## CaMoO6Ti (P312, #149), -2% uniaxial strain along [0001]
r²SCAN results
lattice parameter along the a axis: 5.141 angstrom
length of lattice vector c: 4.900 angstrom
ρ: 4.145 g/cm3
mean NN distance: 1.970 angstrom
shortest Mo–X distance (X in the first shell): 1.915 angstrom
distance from molybdenum to the furthest atom in its first coordination sphere: 1.915 angstrom

## In5AlP6 (P-4m2), at 1.5 GPa
GGA-PBEsol results
remark: doubtful
average high-frequency dielectric constant: 10.69
long-wavelength refractive index n∞ averaged over polarisation directions: 3.269

## diamond (C)
HSE03 results
theoretical band gap Eg: 5.10 eV
measured: band gap = 5.3 eV (diamond, 0 K)

## CdCl2, sheet, +2% uniaxial strain in its plane, at right angles to a shortest lattice vector
GGA-PBEsol results
E_strained − E_unstrained: 1.033 meV per atom
σ2D (uniaxial, tensile positive): 0.533 N/m